According to hybrid DFT (HSE06), the (0 1 0) face of ordered AgCl0.5Br0.5 (No. 42) (11.8 Å film) has an electron affinity of 3.87 eV.

According to r2SCAN+D3(BJ), the (1 0 0) face of ordered Ga0.6Al0.4P (No. 5) (17.2 Å film) has an electron affinity of 3.49 eV.

At the DFT (r2SCAN) level, the (0 0 1) face of RbInPo (No. 63) (13.8 Å film) shows an electron affinity of 2.94 eV.

At the HISS level, the (11-20) face of LaZnPS (No. 166) (8.6 Å film) shows an electron affinity of 2.42 eV.

At the HSE12s level, the (100) surface of Ag2HgGeTe4 (I-42m) (12.7 Å film) shows an electron affinity of 4.75 eV.

At the hybrid DFT (HSE06) level, the (100) surface of FrLiZnPo2 (I-4m2) (6.8 Å film) shows an electron affinity of 2.91 eV.

At the HISS level, the (0 1 0) face of Mg2Cd2HgS5 (No. 8) (6.1 Å film) shows an electron affinity of 3.44 eV.

According to DFT-PBEsol, the (1 1 0) face of CsBeCl3 (No. 12) (7.0 Å film) has an electron affinity of 1.15 eV.

At the HSE12s level, a freestanding sheet of SbSeCl (No. 11) (1 layer) shows an electron affinity of 4.86 eV.

At the DFT (r2SCAN) level, the (11-20) face of Zn3S2Se (No. 156) (3.9 Å film) shows an electron affinity of 3.03 eV.

According to BLYP, the (1 1 0) face of CdSn3Se4 (No. 123) (11.8 Å film) has an electron affinity of 3.67 eV.

At the hybrid DFT (HSE06) level, the (0 0 1) face of beta-BFO (No. 62) (10.7 Å film) (remark: not the ground state; doubtful) shows an electron affinity of 3.24 eV.

At the TASK level, a freestanding sheet of hafnium tungstate (HfW2O8) (No. 164) (1 layer) shows an electron affinity of 4.55 eV.

Experiment gives Rb2Te (phase not stated) an electron affinity of 0.5 eV. At the DFT (r2SCAN) level, the (010) surface of α-Rb2Te (Pnma) (8.2 Å film) shows an electron affinity of 1.64 eV.

At the mBEEF level, the (0 1 0) face of Sr2CdTeO6 (No. 12) (8.6 Å film) shows an electron affinity of 4.66 eV.

According to hybrid DFT (HSE06), the (0 1 0) face of MgSnZn2O4 (No. 8) (5.0 Å film) has an electron affinity of 2.18 eV.

According to hybrid DFT (HSE06), the (0 0 1) face of CsAuSe2S (No. 15) (7.0 Å film) has an electron affinity of 2.79 eV.

According to hybrid DFT (HSE06), the (1 0 0) face of CdSn4Se5 (No. 87) (9.3 Å film) has an electron affinity of 3.59 eV.

At the HSE06@PBE level, the (1 1 0) face of cubic lithium sulphide (22.1 Å film) shows an electron affinity of 1.71 eV.

At the r2SCAN+rVV10 level, the (0 1 0) face of GeSi2 (No. 11) (7.8 Å film, hydrogen-capped) shows an electron affinity of 3.34 eV.

At the BLYP level, the (0 0 1) face of Ca3TaN3 (No. 63) (10.2 Å film) shows an electron affinity of 1.37 eV.

According to DFT (r2SCAN), a freestanding sheet of CaTlBr3 (No. 11) (1 layer) has an electron affinity of 2.41 eV.

According to hybrid DFT (HSE06), the (1 1 0) face of SrAuBi (No. 216) (5.0 Å film) has an electron affinity of 2.56 eV.

According to r2SCAN+rVV10, the (0 0 1) face of Ca3InN3 (No. 63) (12.5 Å film) has an electron affinity of 3.13 eV.